Simulation summary

Task: estimate the r2SCAN+D3(BJ) result for rock-salt ZrN (-1.5% biaxial strain in the (111) plane).
Answer: (ρλ)_ab 6.864 10⁻¹⁶ Ω m², ρλ figure of merit for c-axis transport 6.743 10⁻¹⁶ Ω m², energy relative to the unstrained structure 7.580 meV per atom and avg. in-plane stress (+ = tension) -6.978 GPa

Task: estimate the PBEsol result for SrNi3Si2 in P6/mmm.
Answer: (ρλ)_ab 11.89 10⁻¹⁶ Ω m², ρλ figure of merit for c-axis transport 7.093 10⁻¹⁶ Ω m², Poisson's ratio (Voigt–Reuss–Hill average) 0.289, aggregate compressional wave velocity VP 5.918 km/s, polycrystalline transverse sound velocity 3.224 km/s and Debye temperature derived from elastic moduli 439.4 K

Task: estimate the r2SCAN result for RhCu2Ga in P4/mmm.
Answer: (ρλ)_ab 12.72 10⁻¹⁶ Ω m² and ρλ figure of merit for c-axis transport 27.67 10⁻¹⁶ Ω m²

Q: What does PBEsol give for NiCuAl2 in R3m?
A: The (ρλ)_ab is 10.66 10⁻¹⁶ Ω m², the ρλ figure of merit for c-axis transport is 10.64 10⁻¹⁶ Ω m², the Poisson's ratio (Voigt–Reuss–Hill average) is 0.301, the aggregate compressional wave velocity VP is 6.203 km/s, the polycrystalline transverse sound velocity is 3.306 km/s and the Debye temperature derived from elastic moduli is 471.4 K.